Simulation summary

| crystal | functional | Mo-F distance (reacting bond in the first reactant) [Å] | Mo-F Mayer bond order (reacting bond in the first reactant) | Hirshfeld charge on the Mo in the first reactant [e] | Si-Si distance (reacting bond in the second reactant) [Å] | Si-Si Mayer bond order (reacting bond in the second reactant) | Hirshfeld charge on the Si at the reaction site in the second reactant [e] |
|---|---|---|---|---|---|---|---|
| silyl-transfer reaction MoOF4 + Si2Cl6 → MoO(SiCl3)F3 + SiCl3F in the gas phase | ωB97X-D3(BJ) | 1.84 | 0.90 | 1.13 | 2.31 | 0.90 | 0.24 |